Computed values

Fe2NdRaO5 (P4/mmm), U: 5, valence: 3 by r²SCAN+U, with Nd³⁺ and U = 5 eV -> position of the highest filled 4f level by r2SCAN+U -4.5 eV, position of the lowest empty 4f level by r2SCAN+U 2.5 eV